Calculated properties

When an O vacancy near the interface between amorphous Al₂O₃ and bixbyite In₂O₃(001), Al₂O₃ on top (interface 1, depth 3.0 Å into a-Al₂O₃, 3 aluminum neighbors) is calculated with DFT-HSE06 (remark: one site in one model; shallow levels aren't counted; a lower structure may be missing), the stable defect charge q over the entire band gap of bixbyite-type In₂O₃ is 2 e.